rhombohedral Ca4 Cl1 F1 N2 (#166); r2SCAN; volume 17.1 Å³/atom
monoclinic Ag1 Cl6 Na1 Zn2 (#15); r2SCAN+rVV10; volume 23.6 Å³/atom
orthorhombic Cs1 P1 S2 Se1 (#71); r2SCAN+rVV10; volume 30.1 Å³/atom
hexagonal Sb3 Si3 Y10 (#189); r2SCAN; volume 26.2 Å³/atom
orthorhombic Au1 Cs2 Nb1 S4 (#70); r2SCAN+rVV10; volume 30.7 Å³/atom
orthorhombic Ni4 Si4 V3 (#71); r2SCAN; volume 12.4 Å³/atom
Ba8Ta7O24 (P3m1); r2SCAN; volume 14.4 Å³/atom
tetragonal Cr1 Fe1 Pd6 (#123); r2SCAN; volume 14.6 Å³/atom
hexagonal Mg1 Ni6 Sn1 (#187); r2SCAN; volume 12.2 Å³/atom
orthorhombic Cu1 Pr1 S1 Se2 Sr1 (#63); r2SCAN; volume 24.8 Å³/atom
monoclinic F8 K2 Zn3 (#12); r2SCAN; volume 15.2 Å³/atom
monoclinic Ca1 P3 (#12); r2SCAN; volume 20.5 Å³/atom
Ca2ZnSn (Fm-3m); r2SCAN; volume 26.5 Å³/atom
tetragonal F4 In2 Zn1 (#139); r2SCAN; volume 16.8 Å³/atom
orthorhombic N1 O2 Sr1 Ta1 (#20); r2SCAN; volume 13.1 Å³/atom
PtIrO4 (Cmmm); r2SCAN; volume 10.8 Å³/atom
monoclinic Ba1 Ca1 Te2 (#12); r2SCAN+rVV10; volume 37.5 Å³/atom
tetragonal Ag1 Cu2 F8 In1 (#82); r2SCAN+U; volume 12.6 Å³/atom
hexagonal Al1 Cu4 La1 (#187); r2SCAN; volume 16.3 Å³/atom
Fr2LiGa3F12 (R-3m); r2SCAN; volume 15.0 Å³/atom
monoclinic Fe3 Sb8 Zn1 (#10); r2SCAN; volume 21.9 Å³/atom
cubic N1 O1 Si2 Sr6 (#225); r2SCAN+rVV10; volume 26.0 Å³/atom
tetragonal Ba1 Mg1 Sr2 (#139); r2SCAN; volume 49.2 Å³/atom
rhombohedral Ce2 S1 Se1 (#166); r2SCAN; volume 26.0 Å³/atom